Computed values

[HSE06] HfSnSe3 [P21/m]: calculated minimum direct energy gap = 0.55 eV, calculated Eg^SOC = 0.34 eV, calculated smallest direct gap including spin–orbit coupling (SOC) = 0.55 eV
[HSE06] Na3Sc2IrO6 [C2/m]: calculated minimum direct energy gap = 4.26 eV, calculated Eg^SOC = 3.95 eV, calculated smallest direct gap including spin–orbit coupling (SOC) = 4.03 eV
[HSE06] RbCaCoH6 [F-43m]: calculated minimum direct energy gap = 4.30 eV, calculated Eg^SOC = 4.22 eV
[HSE06] Cs4CaBr6 [R-3c]: calculated minimum direct energy gap = 5.55 eV, calculated Eg^SOC = 5.37 eV, calculated smallest direct gap including spin–orbit coupling (SOC) = 5.37 eV